Simulation summary

formula  space group  method  remark  magnetic moment per atom [μB/atom]  expt.
BaCd2P2  P-3m1, trigonal  DFT-r2SCAN  -  0.00  -
Sc3PdCu8  P3m1, trigonal  DFT-r2SCAN  -  0.00  -
LiMnI3  R-3, rhombohedral  r2SCAN+U  -  0.00  -
Y5AuTe4  I4/m  DFT-r2SCAN  -  0.00  -
Zn2SiTe4  I-42m, tetragonal  r2SCAN+rVV10  -  0.00  -
NpSe3  P21/m, monoclinic  r2SCAN+rVV10  the magnetic order is undecided  0.00  -
Zr6Co2N  P21/c  DFT-r2SCAN  -  0.00  -
K2ZnTe2  Ibam  DFT-r2SCAN  -  0.00  -
Ba24MnSi7O40  I-4m2, tetragonal  r2SCAN0  the magnetic order is undecided  0.04  -
ZrSbSe  C2/m, monoclinic  r2SCAN+rVV10  -  0.00  -
Gd2Ni7  R-3m  DFT-r2SCAN  -  1.39  Gd2Ni7 (phase not stated): saturation moment per atom 1.406 μB
Sc3CuO  Pm-3m  r2SCAN+rVV10  -  0.00  -
BaCaBi  I4/mmm, tetragonal  r2SCAN+rVV10  -  0.00  -
Hg2Tl7  P-3m1, trigonal  r2SCAN+rVV10  -  0.00  -
Sc5Sb4Se  R-3m, rhombohedral  DFT-r2SCAN  -  0.00  -
Suzuki-type Li6MgCl8  Fm-3m, cubic  r2SCAN+rVV10  -  0.00  -
Hf3Al  P63/mmc, hexagonal  DFT-r2SCAN  -  0.00  -
TaV2C2  R-3m, rhombohedral  DFT-r2SCAN  -  0.00  -
BaMg2P2  P-3m1, trigonal  DFT-HSE06  -  0.00  -
VSe5  P-1, triclinic  r2SCAN+rVV10  the magnetic order is undecided  0.00  -
ThScRh8B8  P-4m2, tetragonal  DFT-r2SCAN  -  0.00  -
ZrNbAl6  P4/mmm, tetragonal  DFT-r2SCAN  -  0.00  -
GaAlSb2  I-42d, tetragonal  r2SCAN+rVV10  -  0.00  -
Rb5GdMo4O16  P2/m  r2SCAN+U  the magnetic order is undecided  0.27  -
RhSb  Pnma, orthorhombic  DFT-r2SCAN  -  0.00  -
Zn8Fe4SbO4(PO4)7  P1, triclinic  r2SCANh  the magnetic order is undecided  0.31  -
brannerite-type CdV2O6  C2/m, monoclinic  DFT-r2SCAN  -  0.00  -
TlHgSe  C2/m, monoclinic  DFT-r2SCAN  -  0.00  -
CdAl10O16  R3m, rhombohedral  DFT-r2SCAN  -  0.00  -
Cs3Ir2O8  R-3m, rhombohedral  DFT-r2SCAN  the magnetic order is undecided  0.23  -
ScSb3Te6  P21/m, monoclinic  r2SCAN+rVV10  -  0.00  -
Sn7W8TcO32  C2  DFT-r2SCAN  -  0.00  -